{"formula": "tetragonal Zr2Rh2Ag", "sg": "P4/mbm, #127", "xc": "r²SCAN", "number of electrons in occupied 4d states per Zr atom": 2.9, "band center ε_4d − EF of occupied Zr states [eV]": -2.62, "number of electrons in occupied 4d states per Rh atom": 8.3, "band center ε_4d − EF of occupied Rh states [eV]": -2.89, "number of electrons in occupied 4d states per Ag atom": 9.8, "band center ε_4d − EF of occupied Ag states [eV]": -4.92}
{"formula": "orthorhombic Sr7Bi3N2", "sg": "Cmmm, #65", "xc": "r2SCAN+rVV10", "ε2 at 0.5 eV excluding the intraband (Drude) term": 8.3, "ε2 at 0.75 eV excluding the intraband (Drude) term": 5.1, "ε2 at 1 eV excluding the intraband (Drude) term": 3.1, "ε2 at 1.25 eV excluding the intraband (Drude) term": 4.1, "ε2 at 1.5 eV excluding the intraband (Drude) term": 2.9, "ε2 at 2 eV excluding the intraband (Drude) term": 3.2}
{"formula": "NbRh", "sg": "Amm2", "xc": "r²SCAN", "ρλ product along the least favorable axis [×10⁻¹⁶ Ω m²]": 35.0}
{"formula": "orthorhombic K2ZnGeO4", "sg": "Pca2_1, #29", "xc": "r²SCAN", "effective hole mass parallel to b [m₀]": 31, "hole effective mass along c [m₀]": 31, "hole effective mass along [100] [m₀]": 49}
{"formula": "orthorhombic RbLiO", "sg": "Pnma, #62", "xc": "r2SCAN shifted to the HSE06 gap", "a-axis refractive index at 589 nm": 1.72, "index of refraction along b at a wavelength of 589 nm": 1.67, "c-axis refractive index at 589 nm": 1.79}
{"formula": "MnSb2N4H8S4", "sg": "C2/c", "xc": "r2SCAN+rVV10", "number of electrons in occupied 2p states per N atom": 3.8, "occupied N 2p band center relative to the valence band maximum [eV]": -6.83, "number of electrons in occupied 1s states per H atom": 0.4, "occupied H 1s band center relative to the valence band maximum [eV]": -8.03, "number of electrons in occupied 3p states per S atom": 4.7, "occupied S 3p band center relative to the valence band maximum [eV]": -2.60}
{"formula": "rhombohedral Fe3Rh4Cu", "sg": "R-3m, #166", "xc": "r²SCAN", "remark": "metallic, and in good metals electrons carry most of the heat", "B/G ratio": 2.35, "longitudinal sound velocity vL [km s⁻¹]": 5.80, "transverse acoustic velocity [km s⁻¹]": 3.02, "Debye sound velocity vD [km s⁻¹]": 3.38, "Debye temperature (ΘD) [K]": 426, "lower limit of lattice thermal conductivity [W/m-K]": 1.2}
{"formula": "Mg5TaIr6", "sg": "Immm", "xc": "r²SCAN", "Fermi-level density of states g(EF) in the presence of SOC [per eV per atom]": 0.34, "SOC-corrected cohesive energy [eV per atom]": 5.04}
{"formula": "monoclinic C21H14NOP", "sg": "P2_1, #4", "xc": "r2SCAN+rVV10", "electron density-of-states effective mass [m₀]": 10, "Nc at 300 K [cm^-3]": 7.9e+20, "energy difference between the first and second conduction bands [eV]": 0.00, "hole mass [m₀]": 8.5, "hole density-of-states effective mass [m₀]": 4.8, "effective density of states in the valence band at 300 K [cm^-3]": 2.7e+20}
{"formula": "tetragonal Zr2AgAu", "sg": "P4mm, #99", "xc": "r²SCAN", "colour parameter L*": 80, "color coordinate a*": 1, "b* value": -5, "CIELAB chroma C*": 5}
{"formula": "orthorhombic CsHgNpTe3", "sg": "Cmcm, #63", "xc": "HSE06", "calculated electronic band gap [eV]": 1.29}
{"formula": "cubic HfFePtAl", "sg": "F-43m, #216", "xc": "r²SCAN", "spectral position of the reflectivity minimum [nm]": 580, "minimum reflectance of the dip [%]": 41}
{"formula": "monoclinic CsK3Ag2As2", "sg": "Pm, #6", "xc": "r2SCAN+rVV10", "effective hole mass parallel to b [m₀]": 4.3, "effective mass of holes at an angle of 15° to [101] [m₀]": 4.6, "effective mass of holes at an angle of 19° to [10−1] [m₀]": 7.3}
{"formula": "Pd7SnSb2As2", "sg": "I4/mmm", "case": "121Sb Mössbauer spectrum", "xc": "r²SCAN", "chemical isomer shift of antimony with respect to InSb [mm/s]": -1.69, "Sb quadrupole coupling constant [mm/s]": 3.61, "electric field gradient Vzz at Sb [×10²¹ V/m²]": -8.22, "EFG asymmetry parameter η at the Sb site": 0.00}
{"formula": "tetragonal Sc2VRu5B2", "sg": "P4/mbm, #127", "xc": "r²SCAN", "electric field gradient Vzz at Sc [×10²¹ V/m²]": 2.64, "EFG asymmetry parameter η at the Sc site": 0.77, "absolute value of eQV_zz/h at the scandium nucleus [MHz]": 14.0, "Sc NQR frequency ν_NQR (highest line) [MHz]": 2.82, "electric field gradient Vzz at V [×10²¹ V/m²]": -1.74, "EFG asymmetry parameter η at the V site": 0.00}
{"formula": "CoMnSe2", "sg": "P-4m2", "xc": "r2SCAN+rVV10", "bulk modulus B0 [GPa]": 23}